Simulation summary

P-4m2 CdZnTe2(100) [zincblende (110)] on R-3m Sr3V2O8(01-12) by r2SCAN+rVV10 => work per unit area to separate the interface into two free surfaces 0.486 J m⁻², smallest cross-interface atomic separation 1.93 angstrom, interface dipole barrier 1.01 eV
Cu(111) [Fm3̄m] on a HfO₂(101̄) [P2₁/c] substrate by r2SCAN+rVV10 (remark: this method failed a lab check: work of separation) => work per unit area to separate the interface into two free surfaces 1.14 J m⁻²